Computed values

compound, space group, system, method, remark, "change in formation energy at a hydrostatic volume change of -1.5% (charge -2, Fermi level at the valence band top) [meV]", "change in formation energy at a hydrostatic volume change of +1.5% (charge -2, Fermi level at the valence band top) [meV]", "change in formation energy at -2% biaxial strain in the (001) plane (charge -2, Fermi level at the valence band top) [meV]", "change in formation energy at +2% biaxial strain in the (001) plane (charge -2, Fermi level at the valence band top) [meV]", "change in formation energy at -1% strain under uniaxial stress along [100] in the most favourable orientation (charge -2, Fermi level at the valence band top) [meV]", "change in formation energy at +1% strain under uniaxial stress along [100] in the most favourable orientation (charge -2, Fermi level at the valence band top) [meV]"
alpha-Al2O3, "R-3c, rhombohedral", "F_O–Zn_Al center, lowest-energy configuration for each charge state", HSE, not checked against measurements, 287, -294, 455, -1076, 61, -236